Simulation summary

According to DFT-r2SCAN, an ordered substitutional alloy with As occupying 1/16 of the W sites in tungsten (space group #229) (W15As (Pm-3m), neutral cell, [100] uniaxial tension with lateral and shear stresses relaxed) has a strain energy at 1% tensile strain of 1.7 meV atom⁻¹, a strain energy at 2.5% tensile strain of 10.3 meV atom⁻¹, a strain energy at 5% tensile strain of 38.2 meV atom⁻¹, a strain energy at 7.5% tensile strain of 79.0 meV atom⁻¹, a strain energy at 10% tensile strain of 129.1 meV atom⁻¹ and a strain energy at 12.5% tensile strain of 184.5 meV atom⁻¹.
At the DFT-r2SCAN level, cubic nickel disilicide (space group #225) (C1 (fluorite) structure, fully relaxed tensile deformation in the [110] direction) shows a strain energy at 15% tensile strain of 112.3 meV atom⁻¹.
According to DFT-r2SCAN, cubic CuBe (space group #221) (under (112)[-1-11] shear, all other stress components relaxed) has an E_strain at shear strain γ = 1.4% of 0.3 meV atom⁻¹, an E_strain at shear strain γ = 3.5% of 1.7 meV atom⁻¹, an E_strain at shear strain γ = 7% of 6.1 meV atom⁻¹, an E_strain at shear strain γ = 10.5% of 11.8 meV atom⁻¹, an E_strain at shear strain γ = 12.2% of 15.1 meV atom⁻¹ and an E_strain at shear strain γ = 14% of 18.5 meV atom⁻¹.
At the DFT-r2SCAN level, cubic zinc selenide (space group #216) (under (111)[1-10] shear, all other stress components relaxed) shows an E_strain at shear strain γ = 42% of 213.8 meV atom⁻¹ and an E_strain at shear strain γ = 45.5% of 238.4 meV atom⁻¹.
At the DFT-r2SCAN level, orthorhombic Cu3Sn (space group #59) (D0a, b < c < a, uniaxial tension along [001], other stresses relaxed) shows a strain energy at 1% tensile strain of 0.3 meV atom⁻¹, a strain energy at 2.5% tensile strain of 2.0 meV atom⁻¹, a strain energy at 5% tensile strain of 7.6 meV atom⁻¹, a strain energy at 7.5% tensile strain of 16.5 meV atom⁻¹, a strain energy at 10% tensile strain of 27.8 meV atom⁻¹ and a strain energy at 12.5% tensile strain of 40.3 meV atom⁻¹.
According to DFT-r2SCAN, hexagonal zinc oxide (space group #186) (WZ, [2-1-10] compression, other σ_ij = 0) (remark: past the first instability in r2SCAN) has an E_strain at 26% compressive strain of 533.7 meV atom⁻¹, an E_strain at 28% compressive strain of 669.6 meV atom⁻¹ and an E_strain at 30% compressive strain of 835.9 meV atom⁻¹.
At the DFT-r2SCAN level, cubic barium stannate (space group #221) (cubic perovskite phase, loaded in tension along [100] under uniaxial-stress conditions) shows a strain energy at 1% tensile strain of 1.0 meV atom⁻¹, a strain energy at 2.5% tensile strain of 6.2 meV atom⁻¹ and a strain energy at 5% tensile strain of 23.1 meV atom⁻¹.